Task: estimate the DFT-LDA result for HfSnSSe3 (P3m1, No. 156) (+2% biaxial strain in the (0001) plane).
Answer: hole mass (harmonic mean over directions) 0.537 m_e

Task: estimate the TASK result for ordered Hf0.25Ti0.25Zr0.5S2 (I-42m, No. 121).
Answer: hole mass (harmonic mean over directions) 0.684 m_e